Calculated properties

r2SCAN meta-GGA predicts that a complex of F on the O site and a vacant O site (F_O–Va_O) in monoclinic HfO₂ in P2₁/c, no. 14 (charge state +1, at two O sites coordinated by 4 Hf at 2.14–2.25 Å and 3 Hf at 2.04–2.14 Å, respectively) has a net Bader charge of one hafnium atom located 1.6 Å from the centre of the defect of 2.30 e, an O QTAIM charge (single atom, 2.4 Å from the defect centre, lower-valued of 2 site types there) of -1.37 e, an O Bader charge averaged over 2 atoms of the type with the higher signed value among 2 types 2.4 Å from the defect center of -1.30 e, a net Bader charge of one hafnium atom located 2.7 Å from the centre of the defect of 2.50 e, a net Bader charge of one hafnium atom located 2.8 Å from the centre of the defect of 2.67 e and a net Bader charge of one hafnium atom located 3.0 Å from the centre of the defect of 2.10 e.

r2SCAN on r2SCAN+rVV10 geometries predicts that a Hf atom (in C7H11HfN; bonded to N and 5 C, and to 2 O of the surface) of the adsorbed product of the step O-Hf(C5H5)(NMe2)2* + H → O-Hf(C5H5)(NMe2)* + HNMe2 (earlier: HfCp(NMe2)3 binds at O-H and loses NMe2 as HNMe2) on α-cristobalite SiO₂(101) slab with single (Q3) silanols at a coverage of 4.9 nm⁻² (surface concentration Γ = 0.61 nm⁻²) (remark: the product may have lower forms) has an atoms-in-molecules (AIM) charge on Hf in the ground state of 2.04 e, a net Bader charge of the core-ionized hafnium atom, core-hole charge included of 2.10 e, a local spin moment ms(Hf) in the ground state of 0.73 μ_B, a spin magnetic moment localised on the hafnium site with the core-level vacancy present of 0.98 μ_B and a Bader electron gain ΔN of the adsorbate in response to core ionization (overestimates the transferred charge) of 0.26.